crystal & case & method & remark & result \\
\hline
Mo(110)-(2×1)-O (θ = 1/2, 3-fold hollow sites) & O atom (in ClMoO2; bonded to Mo, and to 2 Mo of the surface) of the adsorbed product of the step MoO2Cl2 → MoO2Cl* + Cl*, coverage 0.89 per nm² & r2SCAN ΔSCF on r2SCAN+rVV10 geometries & not checked against measurements; the product may have lower forms & BE(O 1s) + Φ(adsorbate-free surface) − BE(O 1s, O bonded to Mo in MoO₂Cl₂ gas) -2.86 eV; O 1s BE shift, initial-state part (adsorbate-free surface WF added, reference: O bonded to Mo in gas-phase MoO₂Cl₂) 0.16 eV; O 1s BE shift due to final-state effects, referenced to O bound to Mo in MoO₂Cl₂ vapor (WF of the adsorbate-free surface added to the BE) -3.02 eV \\
the gas-phase ligand exchange Mo(CH2CHCH2)4 + Al(CH3)3 → Mo(CH2CHCH2)3(CH3) + Al(CH2CHCH2)(CH3)2 & - & ωB97X-D3(BJ) & - & ΔS‡ (298 K, 1 bar, singlet path, vs. separated reactants) -171.9 J/(mol K); ZPE contribution to ΔH‡ relative to the separated reactants on the singlet surface 0.6 kJ/mol \\
bare, unpassivated (100) TiN & surface Ti atom (bonded to 5 N, and to N of the adsorbate; level with the adsorbate-free surface's top heavy atom; one of 3 alike) beside the adsorbed product of the step ZrCp(NMe2)3 → Zr(C5H5)(NMe2)2* + NMe2*, coverage 0.86 per nm² & r2SCAN ΔSCF on r2SCAN+rVV10 geometries & its lab check passed, but had no case like this; the program warned about the relaxation's electronic state; the product may have lower forms & Ti 2p3/2 CLS relative to the substrate component 0.11 eV; initial-state contribution to the Ti 2p3/2 core-level shift relative to the substrate peak 0.14 eV; Ti 2p3/2 core-level shift from the substrate line (final-state part only) -0.03 eV \\
hydroxylated (101) face of α-cristobalite SiO₂ with 4.9 OH nm⁻² present as single silanols & loss peak (mostly the O-H stretch of weakly hydrogen-bonded OH bonded to Si; the higher in wavenumber of 2 such) in the infrared difference spectrum (after less before, reacting groups only, field normal to the surface, 20 cm-1 line width) of the step O-H* + HfCp2Me2 → O-Hf(C5H5)2Me* + CH4, 1.6 nm² cell & r2SCAN+rVV10 & not checked against measurements; the product may have lower forms & magnitude of the negative IR difference peak per cell, as the intensity of one line of equal height 8.4 km/mol \\
GaAs(110) (initially clean) + 8.9 HCl(ads) per nm² & 1.35 nm² cell & r2SCAN+rVV10 & a rebuilt layer, which a real surface needn't reach; from a provisional projection & ICOHP_avg,before of retained Ga–As back bonds for surface Ga that ends up bonded to 1 added Cl -5.17 eV; ICOHP_avg,after of retained Ga–As back bonds for surface Ga coordinated by 1 added Cl -4.94 eV \\
amorphous oxide with a metal composition of In:Ga:Zn = 3:1:1 & O atom (neighbours In at 2.07 Å (which has 5 O), In at 2.10 Å (6 O), In at 2.10 Å (5 O)), defect-free, quenched sample 5 & DFT (r2SCAN) & not checked against measurements; a learned potential made the glass & initial-state contribution to the O 1s binding energy shift from the average over O atoms in the defect-free film -0.55 eV \\
lone Si ad-atom on Cu(110) & - & DFT (PBEsol) & not checked against measurements & adsorption energy relative to the free atom (negative = bound) -5.479 eV \\
corundum (Al₂O₃) & iron interstitial defect, neutral, 2 unpaired electrons, 1e20 defects/cm³, 300 K, relaxation-time approximation & PBEsol (partly with r2SCAN force constants) + T-matrix and Boltzmann transport & the same calculation in r2SCAN missed its lab check; leaves out scattering by the defect's spin or reorientation; may not be converged in the phonon mesh & frequency at which the cumulative κL reaches 50% of its total 4.6 THz; phonon mean free path at 50% cumulative thermal conductivity 31 nm \\
ring-opening reaction of cyclo[CCCH₂CHCCCHCH]* to adsorbed CCH₂CHCCCHCHC over Ir(100) & - & harmonic transition-state theory on RPBE//rev-vdW-DF2 & - & log10 of the forward rate coefficient in s⁻¹ at 200 °C 1.3; log10 of the forward rate coefficient in s⁻¹ at 300 °C 3.5; log10 of the forward rate coefficient in s⁻¹ at 400 °C 5.0; base-10 logarithm of the reverse reaction rate constant in s⁻¹ at 300 °C -4.0 \\
Ta(110) with 3.3×10¹⁴ F/cm² on its terrace & etch step *TaF2 + *F → TaF3(g) (the Ta is an adatom, and takes F from the terrace), 1.23 nm² cell & RPBE//r2SCAN+rVV10 & not checked against measurements & ΔE_rxn (to adsorbed products) 0.93 eV; reaction energy to the adsorbed product in its most stable configuration found 0.45 eV \\
the product complex of the gas-phase ligand exchange AlH(C2H5)2 + AlH3 → AlH2(C2H5) + AlH2(C2H5) & singlet & PW6B95-D3(BJ)//ωB97X-D3(BJ) & not checked against measurements & ΔH(298 K) relative to separated reactants -154.6 kJ/mol \\
atomic H adsorbed on Ru(0001) precovered with 9.8 H per nm² & 1.02 nm² cell & r2SCAN+rVV10//rev-vdW-DF2 & the same calculation in rev-vdW-DF2 missed its lab check on clean surfaces & formation energy referenced to gas-phase H₂ -0.63 eV; shift in adsorption energy vs. the clean surface (positive if weaker) 0.10 eV \\